First-principles data

Within PBEsol, a neutral Se-on-Pb antisite in B1 PbSe (32-atom supercell, Pb-rich conditions) (remark: doubtful: it includes the strain energy of another functional's geometry) is found to have a defect formation energy of 3.77 eV. Within PET-OMat-S (machine-learned potential), a neutral N vacancy (site 1 of 4) in Mg2SnSiN4 (Pc) (32-atom cell, from the pure elements) is found to have a defect formation energy of 3.93 eV. Within PBE, a neutral In-on-P antisite in In4PSb3 (Pmm2) (32-atom cell, from the pure elements) is found to have a defect formation energy of 1.33 eV. A neutral Zn-on-Si antisite in Cu2ZnSiSe4 (I-4) (32-atom cell, from the pure elements) was studied in PET-OMAD-S (machine-learned potential), where its defect formation energy equals 0.32 eV. A neutral Ge-on-Si antisite (4-fold site) in GeSi2N4 (Imma) (28-atom cell, from the pure elements) was studied in PET-OMat-S (machine-learned potential), where its defect formation energy equals 1.98 eV. Within SevenNet-0 (machine-learned potential), a neutral C vacancy defect (site 1 of 5) in Si₆C₅Ge (P1) (24-atom cell, chemical potentials of the pure elements) is found to have a defect formation energy of 1.55 eV. Within AM05, a neutral Ga vacancy defect in ScGaN₂ (P3m1) (36-atom cell, chemical potentials of the pure elements) (remark: doubtful: it includes the strain energy of another functional's geometry) is found to have a defect formation energy of 7.24 eV. Neutral interstitial F in K₂GeF₆ (P3̄) (27-atom cell, chemical potentials of the pure elements) was studied in LDA (remark: doubtful: it includes the strain energy of another functional's geometry), where its defect formation energy equals 0.74 eV. A neutral Al-on-Ga antisite (site 2 of 2) in InGa₂Al₃N₆ (Cm) (36-atom cell, chemical potentials of the pure elements) was studied in BLYP (remark: doubtful: it includes the strain energy of another functional's geometry), where its defect formation energy equals -2.56 eV. A neutral Ti-on-Hf antisite in Hf2ZrTiO8 (P-42m) (24-atom cell, from the pure elements) was studied in PET-OMat-S (machine-learned potential), where its defect formation energy equals 2.13 eV. Within MACE-MPA-0 (machine-learned potential), a neutral V-on-Mo antisite in MoVSSe3 (P3m1) (24-atom cell, from the pure elements) (remark: doubtful: it includes the strain energy of another functional's geometry) is found to have a defect formation energy of -0.01 eV. Within PBEsol, a neutral Li vacancy defect (site 2 of 2) in Li₃BS₃ (Pnma) (28-atom cell, chemical potentials of the pure elements) is found to have a defect formation energy of 3.45 eV. A neutral Ca-on-Pd antisite (next to 6 Ca and 3 Pb) in CaPdPb (P6̄2m) (27-atom cell, chemical potentials of the pure elements) was studied in PBE (remark: doubtful: it includes the strain energy of another functional's geometry), where its defect formation energy equals 2.11 eV. Within AM05, a neutral P vacancy defect in AlGaNP (R3m) (28-atom cell, chemical potentials of the pure elements) (remark: doubtful: it includes the strain energy of another functional's geometry) is found to have a defect formation energy of 1.28 eV. Within rev-vdW-DF2, a neutral Ge-on-Si antisite (next to 2 Ge, 2 Si and 8 Ti) in Ti₄Si₃Ge (P2/m) (32-atom cell, chemical potentials of the pure elements) (remark: doubtful: it includes the strain energy of another functional's geometry) is found to have a defect formation energy of 0.15 eV. A neutral Ta vacancy defect in monoclinic LaTaO₄ (24-atom cell, chemical potentials of the pure elements) was studied in PBE, where its defect formation energy equals 13.56 eV.